Calculated properties

[r2SCAN] TlAuS2 [P4bm, #100]: rigidity modulus = 12 GPa, modulus of elasticity in tension = 30 GPa
[PBEsol] Ba2Sc8Ir5Cu3 [I4/mmm, #139]: rigidity modulus = 26 GPa, modulus of elasticity in tension = 64 GPa
[r2SCAN] Ni18SiSb17 [P-62m, #189]: rigidity modulus = 58 GPa, modulus of elasticity in tension = 151 GPa
[r²SCAN+rVV10] Hg(HF2)F·H2O [P21/m, #11]: rigidity modulus = 12 GPa, modulus of elasticity in tension = 33 GPa
[PBEsol] Mg8Cu9Be4 [P1, #1]: rigidity modulus = 43 GPa, modulus of elasticity in tension = 111 GPa
[PBEsol] purple plague (AuAl2): rigidity modulus = 41 GPa, modulus of elasticity in tension = 110 GPa
[r²SCAN+rVV10] wurtzite ZnO [P63mc, #186]: rigidity modulus = 40 GPa, modulus of elasticity in tension = 111 GPa; vs experimental value: shear modulus = 45.6 GPa (ceramic, pore-free), Young's modulus = 126 GPa (wurtzite, single crystal, average computed from measured stiffnesses)
[r²SCAN+rVV10] Sc6WO12 [R-3]: rigidity modulus = 84 GPa, modulus of elasticity in tension = 220 GPa